W substituting for Co at the coincidence interface of Si-terminated CoSi2(111) with two sheets of graphene (1 solute per 1.10 nm², 3:7 surface-cell coincidence, twist 10.9°, graphene strain 0.1% and 0.1%) was studied in rev-vdW-DF2 (remark: not checked against measurements; an idealized interface, with no sites tried inside the graphene), where its segregation energy from its most stable form, off the lattice sites beside an empty Co site, in bulk CoSi2 (negative if bound) (most stable site) equals -0.63 eV.